[perturbation theory (r2SCAN)] GaO₆PbSb (P4₂nm, #102), temperature: 300, bands: hse06, carriers: electrons, doping: 19: ε_inf specified in the AMSET settings = 5.0
[r2SCAN+rVV10 with the gap of HSE06, with independent particles] ScInSe2 (R-3m): extinction coefficient κ of the film at a wavelength of 365 nm = 1.63, refractive index n of the film at 365 nm = 4.26
[r²SCAN] ScAl13N14 (P3): K_0 = 204 GPa
[r²SCAN] B₂Pd₃ (R3̄c, #167): K_0 = 170 GPa
[r²SCAN] NaBC (P63/mmc): net magnetic moment μ = 0.0 Bohr magnetons per atom
[r²SCAN] BiHf (Cmcm, #63): G-modulus = 54 GPa, tensile modulus = 136 GPa
[Boltzmann equation in r2SCAN, with Sn's mass set to 178.5] Pt3SnO8 (P2/m), temperature: 300, mass of: Sn, mass: 178.5: off-diagonal share of the phonon thermal conductivity at 300 K from r2SCAN Boltzmann transport with one atomic species assigned a different mass = 0.26 %, r2SCAN BTE 4ph share of heat-carrying phonon scattering at T = 300 K with mass substitution on one element = 4.3 %, mean free path Λ_50 at which the normalized cumulative κ_lat reaches 0.5 (r²SCAN BTE, one element's mass modified, T = 300 K) = 114.2 nm, a-axis lattice thermal conductivity κ_lat at 300 K with mass substitution on one element (r2SCAN, phonon BTE) = 17.31 W/mK, phonon thermal conductivity along the b axis at T = 300 K from r²SCAN Boltzmann transport calculations with the mass of one atomic species modified = 100.36 W/mK, r²SCAN Boltzmann transport lattice thermal conductivity κ_lat along c at 300 K with an artificial mass for one element = 37.14 W/mK
[r2SCAN+U] Cu₃O₄ (P2₁/c, #14): K_0 = 106 GPa
[r2SCAN+rVV10] Br₃Cl₃LiNaSn₂ (R3, #146): net magnetic moment μ = 0.0 Bohr magnetons per atom
[Meep, on r2SCAN] GaMoSi (Fdd2, #43): WGP extinction ratio at 365 nm = 34.5 dB, wire grid polarizer transmission (365 nm) = 62 %
[r2SCAN+D4] CI₂Zr₂ (P3̄m1, #164), (0001) facet: work function Φ = 3.8 eV
[r²SCAN] AlGeIn₃LiSb₃ (P1, #1): density = 5.15 g cm⁻³, formation energy with respect to competing phases = 28 meV/atom, atomisation energy per atom = 2.91 eV per atom
[r2SCAN+rVV10] Bi₂CaO₉Ta₂ (C2/m, #12), (1 1 2) facet: surface energy = 1.1 J m⁻²
[anisotropic Eliashberg theory in r2SCAN] N₇Ti₈ (P3̄m1, #164): anisotropic Eliashberg T_c (r2SCAN) = 4.3 K
[r²SCAN] AsCu₃Mo₃S₃ (R3̄, #148), carriers: holes, per-atom: 0.1: SC transition temperature (r2SCAN, hole-doped, 0.1 h⁺/atom) = 9.7 K, r2SCAN superconducting transition temperature from anisotropic theory with 0.1 holes per atom = 9.9 K, electron-phonon coupling strength calculated with r2SCAN at a hole concentration of 0.1 per atom = 0.85, logarithmic average frequency of the Eliashberg function α²F(ω) from r2SCAN with 0.1 doped holes per atom = 16.2 meV
[r²SCAN] C15 ErPt₂, (3 3 1) facet: surface energy = 1.6 J m⁻²
[r²SCAN] Al₆Ba₄O₁₃ (I4̄3m, #217): G-modulus = 32 GPa, tensile modulus = 85 GPa
[r2SCAN with the coupling to phonons] ScNb5Cu3 (P4/nmm), spin-orbit: if heavy: Sommerfeld coefficient γ (r2SCAN, SOC-corrected where applicable) = 32.88 mJ/(mol K²)
[r2SCAN, at 300 K with vibrations] B₅ThY (P2₁/c, #14): equilibrium volume at 300 K (r2SCAN + phonons) = 13.41 Å^3/atom
[r2SCAN+U] AlBeO₄Sc (Pnma, #62), no spin: G-modulus = 116 GPa, tensile modulus = 295 GPa
[HSE06] Al₂GaIn₂NO₆ (P6₃mc, #186): calculated minimum direct band gap = 2.98 eV, calculated E_gap with SO coupling = 2.97 eV
[strained cells' stresses (r2SCAN+rVV10)] BiCaHgNa (F4̄3m, #216), temperature: 300, carriers: holes, doping: 19: longitudinal elastic stiffness given to AMSET = 64 GPa
[r²SCAN] Hg₃Na (P6₃/mmc, #194): density = 10.64 g cm⁻³, formation energy with respect to competing phases = -7 meV/atom, atomisation energy per atom = 0.84 eV per atom, electronic density of states at the Fermi level N(E_F) = 0.30 per eV per atom
[HSE06] Al₄C₃O₃Sc₂ (P6̄m2, #187): minimum vertical separation between the two lowest conduction bands near the CBM (HSE06, up to 5 eV) = 0.12 eV, HSE06-calculated limited DOS effective mass of electrons = 1.54 m0